Calculated properties

Within PBEsol on HSE06 geometries, interstitial Cu in alpha-Al2O3 (R-3c) (charge +2, spin 1/2, about Ci symmetry, nucleus: Al with 6 O at 1.82 to 2.07 Å, 3.7 Å from the atom with the most spin, mean of 4 alike) is found to have a ²⁷Al quadrupolar coupling constant of 3.03 MHz and an integrated spin magnetization in the atom's Voronoi volume of 0.003 electrons. An As substitutional on N in AlN (charge +3, spin 1/2, about C1 symmetry, nucleus: Al with 3 N at 1.83 to 1.87 Å and 1 As at 2.28 Å, 2.28 Å from the atom with the most spin) was studied in HSE06, where its ²⁷Al quadrupolar coupling constant equals 11.9 MHz, its quadrupole asymmetry parameter equals 0.21, its integrated spin magnetization in the atom's Voronoi volume equals 0.002 electrons, its site-projected net spin of s character (PAW sphere) equals -0.002 electrons, its p-projected spin magnetization within the atom's PAW sphere equals -0.003 electrons and its atomic d spin population ρ_d (PAW sphere) equals 0.001 electrons.